Within r2SCAN-D4//ωB97X-D3(BJ), the gas-phase ion-pair formation e⁻ + InMe2(nBu) → InMe2⁻ + nBu⁺ (rearranged) + e⁻ (remark: not checked against measurements) is found to have a thermochemical onset at 0 K of 8.18 eV.

the gas-phase dissociative electron attachment e⁻ + ZrCl3(NHtBu) → ZrCl2(NHtBu) + Cl⁻ was studied in r2SCAN-D4//ωB97X-D3(BJ) (remark: not checked against measurements), where its thermochemical onset at 0 K equals 1.45 eV.